Computed values

With HSE12s, we obtain for a (0001) film of CrAl3 (about 9 Å thick, with In for the outermost Al) a total magnetic moment per atom of 0.9 μB/atom.